Calculated properties

Within vdW-DF-cx, NbMo₂CrO₆ (space group No. 146) (keeping the VMo₂CrO₆ lattice) (remark: doubtful) is found to have a magnetic moment of 0.04 μB/atom.
Within AM05, NbMnPt₂ (space group No. 139) (remark: not the ground state) is found to have a magnetic moment of 0.72 μB/atom.
Within r2SCAN meta-GGA, Co₃Ni (space group No. 221) is found to have a magnetic moment of 1.57 μB/atom.
CuCl3 (space group C2/m) (-1.2% uniaxial strain along [001]) was studied in HISS, where its magnetic moment equals 0.00 μB/atom.
Fe₃CoNi₂ (space group No. 47) was studied in r2SCAN meta-GGA, where its magnetic moment equals 1.93 μB/atom.
Within PBEsol+SOC, EuAuGe (space group No. 187) is found to have a magnetic moment of 2.26 μB/atom.
GdOBr (space group P4/nmm) was studied in DD-RSH-CAM, where its magnetic moment equals 2.33 μB/atom.
spinel MgV₂O₄ (space group No. 227) (-1.6% uniaxial deformation along [001]) was studied in rev-vdW-DF2+U (remark: not the ground state), where its magnetic moment equals 0.57 μB/atom.
Within r2SCAN meta-GGA, Zr₃VRu₄ (space group No. 229) is found to have a magnetic moment of 0.19 μB/atom.
Within MS-B86bl, B2 iron monoaluminide is found to have a magnetic moment of 0.33 μB/atom.
Within PBEsol+U+SOC, Fr2MoOI5 (space group I4mm) (-3% uniaxial strain along [110]) (remark: not the ground state) is found to have a magnetic moment of 0.11 μB/atom.
VInSbF₆ (space group No. 143) ((0001) in-plane biaxial strain of -1%) was studied in HSE06 hybrid DFT, where its magnetic moment equals 0.33 μB/atom.